First-principles data

GGA-PBEsol predicts that In2O2Te (I4/mmm) (on the lattice of Bi2O2Te) has a mean distance to the nearest neighbour of 2.489 Å and a mean distance from the In site to its 4 nearest neighbours of 2.229 Å.
GGA-PBEsol predicts that GeNi₂Si (#26) (+3% biaxial strain in the (010) plane, other dimensions held) has a mean distance to the nearest neighbour of 2.324 Å, a shortest distance from Ge to its first shell of neighbours of 2.350 Å and a longest distance from Ge to its first shell of neighbours of 2.477 Å.
GGA-PBE predicts that zinc-blende BN (+2.4% uniaxial strain along [110], other dimensions held) has a mean distance to the nearest neighbour of 1.570 Å, a shortest distance from B to its first shell of neighbours of 1.570 Å and a longest distance from B to its first shell of neighbours of 1.595 Å.
GGA-PBEsol predicts that SiSn (#44) (+2.4% biaxial strain in the (001) plane, other dimensions held) has a mean distance to the nearest neighbour of 2.580 Å, a shortest distance from Sn to its first shell of neighbours of 2.628 Å and a longest distance from Sn to its first shell of neighbours of 2.796 Å.
GGA-PBE gives zircon-type O₄TmV (+2% uniaxial strain along [110], other dimensions held) a mean distance to the nearest neighbour of 1.827 Å, a shortest distance from O to its first shell of neighbours of 1.726 Å and a longest distance from O to its first shell of neighbours of 1.726 Å.
LDA gives CdHg₄Te₅ (#44) (on the lattice of Hg4ZnTe5) a mean distance to the nearest neighbour of 2.751 Å and a mean distance from the Cd site to its 4 nearest neighbours of 2.745 Å.
GGA-PBE gives Ca₂O₄Sn (#55) (-1.5% uniaxial strain along [001], other dimensions held) a mean distance to the nearest neighbour of 2.172 Å, a shortest distance from Sn to its first shell of neighbours of 2.056 Å and a longest distance from Sn to its first shell of neighbours of 2.156 Å.
PBE+D3(BJ) gives Mo3ReS5Se3 (P3m1) (+1.6% biaxial strain in the (0001) plane, other dimensions held) a mean distance to the nearest neighbour of 2.440 Å, a shortest distance from S to its first shell of neighbours of 2.391 Å and a longest distance from S to its first shell of neighbours of 2.417 Å.
GGA-PBE predicts that AlGa₂P₃ (#21) (+3% biaxial strain in the (010) plane, other dimensions held) has a mean distance to the nearest neighbour of 2.428 Å, a shortest distance from Al to its first shell of neighbours of 2.425 Å and a longest distance from Al to its first shell of neighbours of 2.426 Å.
GGA-PBE predicts that PbZrO3 (I4/m) (on the lattice of PbTiO3) has a mean distance to the nearest neighbour of 2.033 Å and a mean distance from the Zr site to its 4 nearest neighbours of 1.993 Å.
GGA-PBEsol gives CoAl5 (R-3c) (on the lattice of MoAl5) a mean distance to the nearest neighbour of 2.714 Å and a mean distance from the Co site to its 12 nearest neighbours of 2.769 Å.
GGA-PBE gives MoNa₂O₄ (#227) (+1.5% biaxial strain in the (111) plane, other dimensions held) a mean distance to the nearest neighbour of 1.979 Å, a shortest distance from Na to its first shell of neighbours of 2.446 Å and a longest distance from Na to its first shell of neighbours of 2.471 Å.
GGA-PBEsol predicts that an isolated sheet of HfSSe₅Sn₂ (-0.75% biaxial strain in its plane) has a mean distance to the nearest neighbour of 2.634 Å, a height between the outermost atoms of 3.303 Å, a shortest distance from S to its first shell of neighbours of 2.499 Å and a longest distance from S to its first shell of neighbours of 2.702 Å.
GGA-PBEsol gives CuInO₆Ta₂ (#155) (on the lattice of LiCuTa2O6) a mean distance to the nearest neighbour of 1.985 Å and a mean distance from the In site to its 3 nearest neighbours of 2.453 Å.
GGA-PBE gives As₂Mg₂Sr (#164) (on the lattice of CaMg2As2) a mean distance to the nearest neighbour of 2.746 Å and a mean distance from the Sr site to its 6 nearest neighbours of 3.125 Å.
GGA-PBEsol predicts that As₃Cu₄Mn₄P (#38) (+2% biaxial strain in the (001) plane, other dimensions held) (remark: not the ground state) has a mean distance to the nearest neighbour of 2.400 Å.
GGA-PBE gives AlGaIn₂Mg₂O₈ (#6) (+3% uniaxial strain along [001], other dimensions held) a mean distance to the nearest neighbour of 2.001 Å, a shortest distance from In to its first shell of neighbours of 2.220 Å and a longest distance from In to its first shell of neighbours of 2.267 Å.
rVV10 predicts that AuB₂C₂In (#164) (on the lattice of InHgB2C2) has a mean distance to the nearest neighbour of 2.034 Å and a mean distance from the Au site to its 6 nearest neighbours of 2.832 Å.
GGA-PBEsol gives O₅Ta₂ (#25) (+1.5% shear strain between [100] and [001]) a mean distance to the nearest neighbour of 1.932 Å, a shortest distance from Ta to its first shell of neighbours of 1.920 Å and a longest distance from Ta to its first shell of neighbours of 2.329 Å.
LDA predicts that S₂TeZn₃ (#156) (+2% biaxial strain in the (0001) plane, other dimensions held) has a mean distance to the nearest neighbour of 2.363 Å, a shortest distance from Te to its first shell of neighbours of 2.539 Å and a longest distance from Te to its first shell of neighbours of 2.612 Å.
GGA-PBEsol predicts that CoNiSi₂Ti₂ (#38) (+3% biaxial strain in the (010) plane, other dimensions held) has a mean distance to the nearest neighbour of 2.426 Å, a shortest distance from Co to its first shell of neighbours of 2.328 Å and a longest distance from Co to its first shell of neighbours of 2.974 Å.
GGA-PBE predicts that IrPt₃ (#123) (+1.2% shear strain between [100] and [001]) has a mean distance to the nearest neighbour of 2.750 Å, a shortest distance from Pt to its first shell of neighbours of 2.735 Å and a longest distance from Pt to its first shell of neighbours of 2.850 Å.
r²SCAN gives Pb3Hf2SnO9 (Pm) (on the lattice of Pb3Ti2SnO9) a mean distance to the nearest neighbour of 2.093 Å and a mean distance from the Hf site to its first shell of neighbours of 2.021 Å.
GGA-PBE gives NTaTi (#65) (+1.8% shear strain between [100] and [001]) a mean distance to the nearest neighbour of 2.082 Å, a shortest distance from Ta to its first shell of neighbours of 2.092 Å and a longest distance from Ta to its first shell of neighbours of 2.169 Å.